Relaxed structures from a DFT study of an ordered monolayer of the silanetriol C10H7F17O3Si (O-H* + R-Si(OH)3 → O-Si(OH)2R* + H2O, R = 1H,1H,2H,2H-perfluorodecyl) on hydroxylated wurtzite ZnO(0001), with 5.6 bridging OH per nm²

They can include metastable forms, forms that only their symmetry keeps from distorting, and reference structures, such as a clean host or a free molecule. Many lattices were held, and may come from another functional. Learned potentials proposed many of the starting structures, and made any amorphous part.

A slab (20 C, 34 F, 16 H, 31 O, 2 Si and 24 Zn atoms), relaxed in rev-vdW-DF2 with the first 27 atoms held:
127
Lattice="5.587 0 0 0 9.677 0 0 0 48" pbc="T T F"
H 0.863 1.576 1
H 0.863 4.802 1
H 0.863 8.027 1
O 0.86 1.577 1.964
O 3.672 3.197 1.997
O 0.86 4.803 1.964
O 3.672 6.423 1.997
O 0.86 8.029 1.964
O 3.672 9.649 1.997
Zn 4.475 1.585 2.592
Zn 1.899 3.19 2.626
Zn 4.475 4.81 2.592
Zn 1.899 6.416 2.626
Zn 4.475 8.036 2.592
Zn 1.899 9.642 2.626
O 4.606 1.587 4.586
O 1.752 3.179 4.559
O 4.606 4.812 4.586
O 1.752 6.405 4.559
O 4.606 8.038 4.586
O 1.752 9.63 4.559
Zn 3.638 3.2 5.166
Zn 3.638 6.425 5.166
Zn 3.638 9.651 5.166
Zn 0.864 1.565 5.272
Zn 0.864 4.791 5.272
Zn 0.864 8.016 5.272
O 0.856 1.576 7.235
O 3.647 3.206 7.173
O 3.629 6.41 7.192
O 3.631 9.635 7.168
O 0.866 4.839 7.251
O 0.877 8.019 7.252
Zn 4.551 1.574 7.834
Zn 4.572 8.025 7.845
Zn 1.795 3.201 7.858
Zn 4.573 4.811 7.88
Zn 1.797 9.645 7.907
Zn 1.813 6.428 7.98
O 4.532 1.559 9.814
O 1.758 3.206 9.827
O 4.589 8.032 9.819
O 1.782 0.013 9.897
O 4.598 4.786 9.884
O 1.826 6.446 10.016
Zn 0.815 1.63 10.483
Zn 3.624 3.182 10.515
Zn 3.649 9.632 10.497
Zn 0.862 4.798 10.56
Zn 3.725 6.415 10.621
Zn 0.844 8.077 10.587
O 0.263 1.589 12.435
O 3.421 2.896 12.407
O 4.445 6.512 12.455
O 0.564 8.629 12.479
O 3.533 9.062 12.516
H 0.285 0.599 12.629
H 4.928 1.974 12.577
O 1.146 4.371 12.552
H 2.589 8.889 12.77
H 0.515 4.94 13.047
Si 4.772 7.984 13.09
Si 2.475 3.686 13.461
H 3.668 5.585 13.54
O 3.191 4.972 14.178
H 1.864 1.536 14.439
C 1.967 2.553 14.844
C 4.829 7.964 14.952
H 5.393 2.616 15.235
H 2.802 7.125 15.176
H 5.49 7.109 15.196
H 5.362 8.86 15.313
H 2.871 2.548 15.483
C 0.755 2.896 15.724
C 3.492 7.805 15.699
H 2.994 8.78 15.831
H 0.698 3.969 15.974
F 1.151 0.799 16.785
F 4.248 5.928 16.95
C 0.897 2.142 17.037
C 3.728 7.203 17.076
F 1.465 6.516 17.173
F 4.317 1.326 17.475
F 1.992 2.636 17.706
F 4.639 7.963 17.78
C 2.443 7.104 17.939
C 5.251 2.188 17.993
F 4.735 3.455 17.973
F 2.057 8.386 18.211
F 2.027 5.044 19.095
C 2.565 6.283 19.287
F 0.491 0.541 19.489
C 5.552 1.804 19.482
F 3.88 6.137 19.613
F 3.312 1.102 19.97
F 0.877 2.695 19.97
F 0.586 7.326 20.117
C 4.344 1.831 20.472
C 1.839 6.954 20.498
F 3.941 3.13 20.603
F 2.552 8.064 20.848
F 0.626 5.205 21.579
C 1.702 6.026 21.759
C 4.722 1.24 21.902
F 2.823 5.261 21.892
F 4.316 9.618 21.947
F 0.487 1.269 22.075
F 2.756 2.22 22.843
F 0.665 7.883 22.859
C 4.077 2.007 23.105
C 1.509 6.835 23.089
F 4.707 3.211 23.235
F 2.724 7.322 23.476
F 5.158 5.864 24.078
F 1.482 4.739 24.247
C 0.916 5.982 24.259
F 3.288 0.207 24.461
C 4.182 1.237 24.467
F 5.443 0.732 24.613
F 2.674 2.694 25.634
C 3.882 2.097 25.737
C 1.149 6.588 25.681
F 0.778 7.889 25.709
F 4.827 3.041 25.931
F 2.444 6.491 26.049
F 0.398 5.904 26.575
F 3.869 1.279 26.816

A slab (20 C, 34 F, 16 H, 31 O, 2 Si and 24 Zn atoms), relaxed in rev-vdW-DF2 with the first 27 atoms held:
127
Lattice="5.587 0 0 0 9.677 0 0 0 48" pbc="T T F"
H 0.863 1.576 1
H 0.863 4.802 1
H 0.863 8.027 1
O 0.86 1.577 1.964
O 3.672 3.197 1.997
O 0.86 4.803 1.964
O 3.672 6.423 1.997
O 0.86 8.029 1.964
O 3.672 9.649 1.997
Zn 4.475 1.585 2.592
Zn 1.899 3.19 2.626
Zn 4.475 4.81 2.592
Zn 1.899 6.416 2.626
Zn 4.475 8.036 2.592
Zn 1.899 9.642 2.626
O 4.606 1.587 4.586
O 1.752 3.179 4.559
O 4.606 4.812 4.586
O 1.752 6.405 4.559
O 4.606 8.038 4.586
O 1.752 9.63 4.559
Zn 3.638 3.2 5.166
Zn 3.638 6.425 5.166
Zn 3.638 9.651 5.166
Zn 0.864 1.565 5.272
Zn 0.864 4.791 5.272
Zn 0.864 8.016 5.272
O 3.641 3.206 7.185
O 0.881 4.791 7.25
O 3.645 6.393 7.168
O 0.864 8.051 7.243
O 3.59 9.622 7.162
O 0.881 1.608 7.254
Zn 4.555 1.555 7.771
Zn 4.554 8.022 7.827
Zn 4.591 4.806 7.88
Zn 1.802 6.425 7.896
Zn 1.825 3.206 7.973
Zn 1.773 9.662 7.959
O 4.527 1.455 9.727
O 4.546 8.006 9.792
O 4.655 4.789 9.882
O 1.802 6.449 9.86
O 1.71 0.047 9.983
O 1.893 3.208 10.01
Zn 3.795 3.12 10.517
Zn 3.665 6.385 10.515
Zn 0.819 8.04 10.546
Zn 3.613 9.586 10.496
Zn 0.738 1.666 10.558
Zn 0.903 4.823 10.647
O 5.222 2.716 11.945
O 0.456 7.839 12.442
O 3.742 6.467 12.498
O 3.692 9.182 12.498
O 1.276 5.418 12.555
H 0.896 6.389 12.582
H 2.248 5.642 12.674
Si 4.528 7.796 13.05
H 3.815 0.316 13.098
H 4.184 5.047 13.407
Si 5.063 2.896 13.566
H 1.833 3.381 13.775
O 4.131 1.566 14.044
O 4.171 4.214 13.957
H 1.5 1.776 14.406
C 1.135 2.817 14.411
C 4.727 7.86 14.903
H 4.039 1.447 15.009
H 5.536 7.133 15.105
H 5.168 8.847 15.133
H 3.186 6.54 15.72
H 2.706 8.258 15.701
C 1.245 3.416 15.823
H 0.681 4.36 15.907
C 3.557 7.569 15.85
H 2.299 3.643 16.06
F 4.979 2.174 16.715
F 1.426 1.271 16.826
C 0.75 2.474 16.896
C 4.048 7.735 17.281
F 5.149 6.92 17.493
F 4.46 9.042 17.47
F 2.409 6.218 18.093
C 0.894 3.051 18.333
F 0.273 4.271 18.341
C 3.026 7.403 18.405
F 2.077 8.388 18.425
F 2.233 3.235 18.56
F 0.611 0.89 19.328
C 0.301 2.202 19.508
F 4.529 2.337 19.488
C 3.674 7.26 19.831
F 4.201 6.002 19.933
F 4.676 8.179 19.952
F 1.523 6.814 20.766
C 0.84 2.647 20.918
F 1.032 3.999 20.919
C 2.688 7.472 21.028
F 2.035 2.025 21.133
F 2.426 8.808 21.145
F 4.962 1.039 21.912
C 5.461 2.297 22.099
F 4.433 3.194 22.09
C 3.274 6.935 22.392
F 4.626 7.118 22.4
F 3.015 5.599 22.473
C 0.575 2.35 23.505
F 1.487 3.365 23.517
F 1.338 7.778 23.512
F 1.23 1.169 23.708
C 2.69 7.654 23.657
F 3.249 8.897 23.732
F 4.068 1.79 24.519
C 5.167 2.584 24.689
F 4.779 3.89 24.687
F 2.279 5.738 25.031
C 2.973 6.912 25.004
F 4.311 6.648 25.086
C 0.168 2.275 26.104
F 0.354 0.95 26.276
F 1.348 2.913 26.281
C 2.571 7.698 26.295
F 1.249 7.973 26.291
F 3.263 8.851 26.418
F 4.881 2.709 27.042
F 2.846 6.919 27.368

A slab (20 C, 34 F, 16 H, 31 O, 2 Si and 24 Zn atoms), relaxed in rev-vdW-DF2 with the first 27 atoms held:
127
Lattice="-5.587 6.4513 0 -5.587 -3.2257 0 0 0 48" pbc="T T F"
H -4.724 -1.65 1
H -4.724 1.576 1
H -4.724 4.802 1
O -4.727 -1.648 1.964
O -7.502 -0.028 1.997
O -1.915 -0.028 1.997
O -4.727 1.577 1.964
O -7.502 3.197 1.997
O -4.727 4.803 1.964
Zn -6.699 -1.641 2.592
Zn -3.689 -0.035 2.626
Zn -6.699 1.585 2.592
Zn -9.275 3.19 2.626
Zn -3.689 3.19 2.626
Zn -6.699 4.81 2.592
O -6.568 -1.639 4.586
O -3.836 -0.047 4.559
O -6.568 1.587 4.586
O -9.422 3.179 4.559
O -3.836 3.179 4.559
O -6.568 4.812 4.586
Zn -7.536 -0.026 5.166
Zn -1.949 -0.026 5.166
Zn -7.536 3.2 5.166
Zn -4.723 -1.661 5.272
Zn -4.723 1.565 5.272
Zn -4.723 4.791 5.272
O -4.751 -1.685 7.214
O -1.951 -0.058 7.165
O -7.551 -0.031 7.18
O -4.713 1.596 7.23
O -7.544 3.225 7.193
O -4.735 4.795 7.285
Zn -6.625 -1.659 7.837
Zn -3.813 -0.062 7.824
Zn -6.608 1.592 7.82
Zn -9.38 3.202 7.946
Zn -6.618 4.82 7.929
Zn -3.784 3.183 7.969
O -6.627 -1.718 9.8
O -3.856 -0.141 9.76
O -6.571 1.615 9.777
O -9.38 3.229 9.941
O -3.786 3.171 9.997
O -6.62 4.874 10.003
Zn -2.083 0.041 10.523
Zn -7.472 3.169 10.535
Zn -4.721 4.825 10.493
Zn -4.832 -1.61 10.637
Zn -7.465 -0.051 10.551
Zn -4.737 1.437 10.579
O -5.896 -0.008 11.798
O -3.087 1.2 12.023
O -7.391 2.808 12.515
O -4.017 -2.068 12.598
O -9.956 1.827 12.58
H -5.963 -0.073 12.767
H -4.513 4.169 13.046
Si -8.863 2.98 13.15
H -4.076 -1.288 13.218
H -5.83 2.546 13.151
Si -3.644 1.529 13.493
O -4.891 2.642 13.529
H -7.639 0.037 14.249
O -4.181 0.093 14.205
H -6.983 -1.609 14.319
C -2.281 2.231 14.574
H -4.678 0.13 15.045
C -8.851 2.99 15.021
H -7.235 4.49 15.164
H -9.031 1.968 15.398
H -9.714 3.585 15.366
H -6.721 2.826 15.48
C -7.546 3.539 15.629
C -2.522 2.184 16.088
F -6.165 0.306 16.44
H -2.934 1.211 16.406
H -3.229 2.963 16.419
F -5.939 -1.896 16.548
C -6.812 -0.867 16.848
C -7.723 3.8 17.116
F -2.828 -1.46 17.301
F -5.673 4.956 17.422
F -8.483 2.803 17.684
F -5.67 2.754 17.69
C -6.39 3.901 17.926
C -6.995 -0.804 18.396
F -7.67 0.353 18.672
F -4.829 0.105 18.774
F -2.198 1.362 18.752
F -5.113 -2.083 19.065
C -5.68 -0.857 19.246
C -6.547 4.082 19.48
F -7.145 5.291 19.696
F -4.372 5.001 19.845
F -7.36 3.095 19.952
F -4.626 2.811 20.113
C -5.21 4.03 20.308
C -5.889 -0.63 20.786
F -6.418 0.613 20.975
F -6.779 -1.564 21.233
F -3.693 0.205 21.199
F -4.029 -1.977 21.446
C -4.572 -0.741 21.64
C -5.413 4.236 21.858
F -5.975 5.464 22.06
F -8.826 1.907 22.289
F -6.266 3.275 22.315
F -3.509 2.94 22.505
C -4.094 4.157 22.71
C -4.785 -0.536 23.183
F -5.367 0.682 23.387
F -5.624 -1.509 23.644
F -2.659 0.447 23.662
F -8.404 4.687 23.796
C -3.467 -0.586 24.03
C -4.312 4.33 24.254
F -4.891 5.542 24.495
F -5.138 3.347 24.711
F -7.725 2.012 24.771
F -7.983 -0.161 24.986
C -8.593 1.038 25.116
C -3.681 -0.482 25.578
F -4.378 0.629 25.903
F -4.335 -1.564 26.051
F -2.466 -0.418 26.17
F -8.938 1.207 26.414

A slab (10 C, 17 F, 9 H, 20 O, 1 Si and 16 Zn atoms), relaxed in rev-vdW-DF2 with the first 18 atoms held:
73
Lattice="5.587 3.2257 0 0 6.4513 0 0 0 48" pbc="T T F"
H 0.863 1.576 1
H 0.863 4.802 1
O 0.86 1.577 1.964
O 3.672 3.197 1.997
O 0.86 4.803 1.964
O 3.672 6.423 1.997
Zn 1.899 3.19 2.626
Zn 4.475 4.81 2.592
Zn 1.899 6.416 2.626
Zn 4.475 8.036 2.592
O 1.752 3.179 4.559
O 4.606 4.812 4.586
O 1.752 6.405 4.559
O 4.606 8.038 4.586
Zn 3.638 3.2 5.166
Zn 3.638 6.425 5.166
Zn 0.864 1.565 5.272
Zn 0.864 4.791 5.272
O 3.612 3.191 7.178
O 0.866 4.829 7.235
O 3.649 6.406 7.169
O 0.862 1.578 7.261
Zn 4.564 8.029 7.839
Zn 1.774 3.216 7.916
Zn 4.554 4.792 7.862
Zn 1.825 6.418 7.927
O 4.573 8.021 9.798
O 1.718 3.266 9.92
O 4.554 4.743 9.868
O 1.869 6.438 9.919
Zn 0.849 1.581 10.444
Zn 3.608 3.144 10.482
Zn 0.818 4.89 10.623
Zn 3.721 6.396 10.617
O 3.343 2.535 12.422
O 0.785 1.57 12.496
O 0.367 5.458 12.457
O 4.364 6.47 12.477
H 2.405 2.251 12.626
H 0.6 0.568 12.665
H 5.545 5.38 12.67
Si 4.602 7.983 13.05
H 3.839 3.782 14.6
C 4.392 8.107 14.898
H 3.485 7.517 15.122
C 4.213 3.111 15.392
H 5.216 7.61 15.434
H 5.165 3.527 15.758
F 1.967 2.701 16.063
F 2.422 5.361 16.108
C 3.201 3.159 16.518
C 2.967 4.586 17.109
F 4.187 5.111 17.437
F 3.586 2.319 17.539
F 0.802 4.165 18.002
F 1.244 6.886 18.001
C 2.025 4.66 18.363
C 1.816 6.099 18.963
F 2.555 3.871 19.342
F 3.036 6.609 19.296
F 0.166 1.939 19.922
F 5.262 8.865 19.916
C 0.901 6.136 20.246
C 0.706 1.116 20.868
F 1.927 1.603 21.238
F 1.465 5.339 21.202
F 4.114 3.937 21.785
F 4.638 6.668 21.892
C 5.358 4.379 22.128
C 5.177 5.797 22.771
F 0.281 0.336 23.096
F 0.767 3.062 23.213
F 4.337 5.676 23.826

A slab (10 C, 17 F, 9 H, 20 O, 1 Si and 16 Zn atoms), relaxed in rev-vdW-DF2 with the first 18 atoms held:
73
Lattice="5.587 3.2257 0 0 6.4513 0 0 0 48" pbc="T T F"
H 0.863 1.576 1
H 0.863 4.802 1
O 0.86 1.577 1.964
O 3.672 3.197 1.997
O 0.86 4.803 1.964
O 3.672 6.423 1.997
Zn 1.899 3.19 2.626
Zn 4.475 4.81 2.592
Zn 1.899 6.416 2.626
Zn 4.475 8.036 2.592
O 1.752 3.179 4.559
O 4.606 4.812 4.586
O 1.752 6.405 4.559
O 4.606 8.038 4.586
Zn 3.638 3.2 5.166
Zn 3.638 6.425 5.166
Zn 0.864 1.565 5.272
Zn 0.864 4.791 5.272
O 0.844 1.554 7.245
O 3.63 3.2 7.175
O 0.885 4.808 7.246
O 3.613 6.44 7.178
Zn 4.578 8.037 7.827
Zn 1.784 3.166 7.893
Zn 4.544 4.83 7.852
Zn 1.794 6.421 7.969
O 4.511 4.869 9.831
O 4.632 8.072 9.806
O 1.763 3.116 9.879
O 1.779 6.421 9.989
Zn 3.65 3.209 10.401
Zn 0.868 4.761 10.538
Zn 0.773 1.553 10.644
Zn 3.662 6.493 10.616
O 4.091 7.013 12.449
O 0.202 1.643 12.519
O 3.737 3.182 12.463
O 1.096 4.207 12.533
H 3.904 8.636 12.641
H 4.568 3.749 12.661
H 2.03 3.898 12.691
Si 5.445 6.36 13.091
H 3.174 6.322 14.854
C 5.362 6.481 14.95
H 5.485 7.551 15.199
H 0.609 2.721 15.436
H 3.975 4.878 15.525
C 4.008 5.979 15.489
F 1.388 6.353 16.719
C 3.763 6.508 16.889
F 3.719 7.894 16.861
C 2.439 5.993 17.536
F 2.51 4.624 17.561
F 4.801 6.152 17.722
F 2.131 1.432 18.949
F 5.348 3.554 19.024
C 2.135 6.519 18.978
F 0.562 4.733 19.326
C 0.766 6.052 19.596
F 3.137 6.089 19.803
F 4.093 8.56 21.116
C 0.718 6.242 21.157
F 1.335 0.962 21.486
F 4.317 4.283 21.507
C 4.854 3.051 21.746
F 1.394 5.205 21.735
F 2.402 2.832 23.305
C 4.801 9.223 23.288
F 4.906 7.88 23.496
F 0.261 0.173 23.905
C 3.489 3.263 23.983
F 3.456 4.61 24.065
F 3.446 2.758 25.238

A slab (20 C, 34 F, 20 H, 49 O, 2 Si and 40 Zn atoms), relaxed in rev-vdW-DF2 with the first 45 atoms held:
165
Lattice="-5.587 12.9026 0 -5.587 -3.2257 0 0 0 48" pbc="T T F"
H -4.724 -1.65 1
H -4.724 1.576 1
H -4.724 4.802 1
H -10.311 8.027 1
H -4.724 8.027 1
O -4.727 -1.648 1.964
O -1.915 -0.029 1.997
O -4.727 1.577 1.964
O -7.502 3.197 1.997
O -1.915 3.197 1.997
O -4.727 4.803 1.964
O -7.502 6.423 1.997
O -10.314 8.029 1.964
O -4.727 8.029 1.964
O -7.502 9.649 1.997
Zn -3.688 -0.035 2.626
Zn -6.699 1.585 2.592
Zn -1.112 1.585 2.592
Zn -3.688 3.19 2.626
Zn -6.699 4.81 2.592
Zn -9.275 6.416 2.626
Zn -3.688 6.416 2.626
Zn -6.699 8.036 2.592
Zn -9.275 9.642 2.626
Zn -6.699 11.262 2.592
O -3.836 -0.047 4.559
O -6.568 1.587 4.586
O -0.981 1.587 4.586
O -3.836 3.179 4.559
O -6.568 4.812 4.586
O -9.422 6.405 4.559
O -3.836 6.405 4.559
O -6.568 8.038 4.586
O -9.422 9.63 4.559
O -6.568 11.264 4.586
Zn -1.949 -0.026 5.166
Zn -7.536 3.2 5.166
Zn -1.949 3.2 5.166
Zn -7.536 6.425 5.166
Zn -7.536 9.651 5.166
Zn -4.723 -1.661 5.272
Zn -4.723 1.565 5.272
Zn -4.723 4.791 5.272
Zn -10.31 8.016 5.272
Zn -4.723 8.016 5.272
O -1.969 0.001 7.148
O -7.538 3.183 7.158
O -1.942 3.195 7.194
O -4.756 4.744 7.212
O -7.514 6.437 7.194
O -4.738 8.08 7.23
O -7.546 9.631 7.211
O -4.705 -1.699 7.254
O -4.77 1.577 7.251
O -10.293 8.048 7.258
Zn -3.828 6.402 7.749
Zn -6.62 11.286 7.792
Zn -3.806 -0.044 7.875
Zn -6.644 1.588 7.918
Zn -1.007 1.575 7.878
Zn -3.783 3.167 7.909
Zn -6.628 4.795 7.859
Zn -9.353 6.435 7.931
Zn -6.595 8.04 7.924
Zn -9.359 9.628 8.032
O -3.933 6.342 9.66
O -6.653 11.374 9.746
O -3.859 -0.006 9.832
O -6.655 4.757 9.845
O -0.967 1.585 9.854
O -3.787 3.166 9.906
O -9.324 6.444 9.926
O -6.703 1.649 9.963
O -6.53 8.036 9.958
O -9.32 9.575 10.112
Zn -1.983 0.017 10.544
Zn -4.804 1.589 10.491
Zn -7.744 3.253 10.493
Zn -4.775 4.771 10.482
Zn -4.639 8.006 10.547
Zn -4.713 -1.647 10.616
Zn -1.935 3.176 10.588
Zn -7.452 6.425 10.578
Zn -10.427 7.965 10.585
Zn -7.383 9.725 10.616
O -3.352 7.372 12
O -5.883 10.074 11.967
O -4.712 5.205 12.385
H -3.813 6.567 12.401
O -4.693 -1.163 12.51
O -2.322 0.227 12.461
O -4.65 1.496 12.521
O -1.622 2.768 12.528
H -8.142 5.13 12.507
H -6.207 -0.656 12.607
H -1.988 1.822 12.621
O -7.349 5.874 12.581
H -6.125 10.543 12.79
Si -3.821 0.088 13.078
H -5.162 2.145 13.069
Si -6.013 5.166 13.329
O -6.342 3.532 13.572
H -5.266 7.955 13.796
H -7.115 3.269 14.107
C -5.748 7.618 14.731
H -6.789 7.975 14.706
C -3.79 0.032 14.948
F -3.474 3.076 14.927
C -5.707 6.087 14.919
F -9.943 7.189 14.964
H -1.838 1.029 15.137
H -3.553 -1.024 15.172
H -4.803 0.186 15.346
H -4.714 5.77 15.274
C -2.774 0.907 15.705
H -6.428 5.79 15.699
F -6.447 10.203 15.679
F -3.657 8.009 15.789
C -5.017 8.296 15.869
C -5.143 9.854 15.939
C -3.294 2.288 16.05
F -7.839 2.058 16.214
F -6.657 -0.235 16.482
F -5.52 12.613 16.589
H -2.51 0.433 16.665
F -4.525 2.206 16.675
F -8.924 9.12 16.861
C -2.333 3.047 17.016
F -5.459 7.804 17.082
C -2.649 4.554 17.306
C -4.743 10.46 17.325
C -10.151 8.795 17.366
F -3.993 4.722 17.465
F -6.774 3.934 17.663
F -9.148 6.675 17.714
F -4.483 -1.317 18
F -2.319 2.371 18.208
F -5.717 10.132 18.227
F -6.243 1.415 18.646
C -7.527 1.875 18.606
F -3.187 7.121 18.642
C -7.49 3.44 18.716
C -10.276 9.355 18.831
C -4.102 -2.113 19.044
F -6.693 6.191 19.059
F -8.327 10.713 19.057
F -6.015 12.618 19.16
F -2.623 4.602 19.677
F -9.623 8.505 19.676
F -3.518 0.622 19.827
F -5.497 3.714 20
C -6.834 3.998 20.033
F -5.862 -1.003 20.218
C -7.016 5.547 20.217
C -4.586 -1.448 20.382
F -8.323 5.799 20.521
C -3.714 -0.239 20.85
F -4.835 6.139 21.049
F -7.383 3.385 21.121
F -2.517 -0.656 21.314
F -4.569 -2.377 21.385
C -6.149 6.185 21.351
F -6.512 7.481 21.488
F -4.36 0.407 21.846
F -6.352 5.552 22.529

A slab (20 C, 34 F, 20 H, 49 O, 2 Si and 40 Zn atoms), relaxed in rev-vdW-DF2 with the first 45 atoms held:
165
Lattice="-5.587 9.677 0 -5.587 -6.4513 0 0 0 48" pbc="T T F"
H -4.724 -4.875 1
H -4.724 -1.65 1
H -4.724 1.576 1
H -4.724 4.802 1
H -4.724 8.027 1
O -4.727 -4.874 1.964
O -4.727 -1.648 1.964
O -7.502 -0.029 1.997
O -1.915 -0.028 1.997
O -4.727 1.577 1.964
O -7.502 3.197 1.997
O -1.915 3.197 1.997
O -4.727 4.803 1.964
O -7.502 6.423 1.997
O -4.727 8.029 1.964
Zn -3.689 -3.261 2.626
Zn -6.699 -1.641 2.592
Zn -9.276 -0.035 2.626
Zn -3.689 -0.035 2.626
Zn -6.699 1.585 2.592
Zn -1.112 1.585 2.592
Zn -9.276 3.19 2.626
Zn -3.689 3.19 2.626
Zn -6.699 4.81 2.592
Zn -6.699 8.036 2.592
O -3.836 -3.272 4.559
O -6.568 -1.639 4.586
O -3.836 -0.047 4.559
O -6.568 1.587 4.586
O -0.981 1.587 4.586
O -9.423 3.179 4.559
O -3.836 3.179 4.559
O -6.568 4.812 4.586
O -3.836 6.405 4.559
O -6.568 8.038 4.586
Zn -7.536 -0.026 5.166
Zn -1.949 -0.026 5.166
Zn -7.536 3.2 5.166
Zn -1.949 3.2 5.166
Zn -7.536 6.425 5.166
Zn -4.723 -4.886 5.272
Zn -4.723 -1.661 5.272
Zn -4.723 1.565 5.272
Zn -4.723 4.791 5.272
Zn -4.723 8.016 5.272
O -1.963 -0.076 7.141
O -4.731 -4.896 7.232
O -4.747 -1.654 7.243
O -7.546 -0.046 7.181
O -7.595 3.227 7.171
O -1.997 3.209 7.188
O -7.536 6.416 7.153
O -4.715 1.612 7.255
O -4.7 4.802 7.277
O -4.693 8.014 7.262
Zn -6.639 1.607 7.762
Zn -1.053 1.567 7.751
Zn -6.605 4.811 7.848
Zn -3.784 -3.278 7.864
Zn -6.625 -1.654 7.878
Zn -3.79 -0.033 7.869
Zn -6.591 8.012 7.85
Zn -9.411 3.188 7.995
Zn -3.798 3.202 8.033
Zn -3.776 6.414 8.001
O -1.104 1.501 9.685
O -6.663 1.676 9.72
O -3.814 -3.301 9.837
O -6.591 4.822 9.813
O -6.577 7.973 9.807
O -6.596 -1.676 9.893
O -3.798 -0.027 9.853
O -9.279 -0.031 10.024
O -9.481 3.233 10.035
O -3.797 3.172 10.125
Zn -4.893 -4.797 10.528
Zn -4.705 -1.68 10.462
Zn -1.926 -0.111 10.464
Zn -7.373 0.021 10.546
Zn -4.848 1.519 10.479
Zn -7.565 3.258 10.496
Zn -1.854 3.106 10.575
Zn -7.551 6.391 10.55
Zn -4.762 4.86 10.7
Zn -4.759 7.996 10.703
O -6.079 -3.945 11.995
O -5.911 0.468 11.996
O -4.157 -1.506 12.436
O -1.436 0.082 12.422
H -1.037 1.005 12.509
O -7.061 3.116 12.451
O -5.455 5.106 12.5
O -7.687 6.661 12.485
H -3.273 -2.074 12.638
H -0.705 -0.635 12.594
H -6.635 2.238 12.602
H -6.372 3.892 12.612
O -5.274 7.842 12.57
H -5.771 -3.338 12.701
Si -6.127 6.512 13.066
Si -5.119 -0.364 13.184
H -3.688 1.566 13.343
O -6.147 -1.293 14.073
C -4.205 0.973 14.12
H -6.914 -0.896 14.525
H -4.978 1.641 14.544
F -1.856 2.482 14.598
H -2.44 -0.101 14.807
F -8.686 0.255 14.942
C -6.187 6.434 14.948
H -5.106 8.333 15.119
C -3.191 0.6 15.203
H -7.227 6.664 15.235
H -6.016 5.397 15.285
C -2.463 1.849 15.672
C -5.273 7.414 15.703
F -5.055 -3.667 15.873
H -3.675 0.136 16.078
C -9.488 0.445 16.07
F -3.348 2.756 16.216
F -0.633 0.485 16.315
F -8.656 2.656 16.38
F -6.528 0.728 16.535
C -1.345 1.586 16.723
F -3.951 5.678 16.714
H -5.742 7.71 16.652
C -5.905 -3.706 16.944
F -6.576 -2.521 17.029
C -8.765 1.449 17.029
F -6.126 3.131 17.418
F -8.414 6.034 17.391
C -7.348 1.082 17.578
F -4.003 -1.789 17.741
F -1.939 1.292 17.922
F -9.581 1.607 18.121
C -5.041 -3.88 18.247
C -3.72 -3.037 18.228
C -6.66 2.284 18.346
F -4.705 -5.196 18.389
F -7.462 0.012 18.413
F -1.459 -1.361 18.703
F -4.699 0.969 18.693
F -3.97 3.589 18.901
F -7.604 2.964 19.061
F -6.379 6.234 19.097
F -5.785 -3.496 19.325
C -5.533 1.836 19.344
C -3.05 -2.877 19.639
C -7.141 7.26 19.569
C -4.684 3.029 19.918
F -8.688 5.602 20.29
F -3.755 -1.952 20.355
F -6.12 1.183 20.389
F -5.548 3.96 20.426
F -7.731 -1.978 20.641
F -2.809 1.712 20.59
F -5.199 7.894 20.778
C -6.529 7.714 20.935
C -3.681 2.649 21.058
F -1.489 -0.801 21.348
C -2.842 3.853 21.613
F -6.732 6.769 21.882
F -4.363 2.129 22.12
F -3.647 4.756 22.217
F -1.971 3.37 22.53
